Calculated properties

Crystal & Space group & System & observed & Method & Result \\
\hline
LiRuN & No. 186 & +2.4% biaxial strain in the (0001) plane & - & SevenNet-0 (machine-learned potential) & strain energy E$_{s}$ 4.973 meV atom⁻¹; avg. in-plane stress (+ = tension) 3.204 GPa \\
ordered HgS$_{0.25}$Se$_{0.25}$Te$_{0.5}$ & No. 123 & - & - & PBE & D(E) averaged from about 0.2 eV below to about 0.2 eV above E$_{F}$ 0.569 states/eV per atom \\
ordered Ga$_{0.5}$Al$_{0.5}$As & No. 156 & - & - & SCAN & theoretical band gap 1.02 eV \\
SrRuO$_{3}$ & No. 221 & on the lattice of SrHfO3 & unstrained SrRuO3 (orthorhombic perovskite, Pnma): saturation moment per atom = 0.28 μB & LDA & net magnetization 0.33 μB per atom \\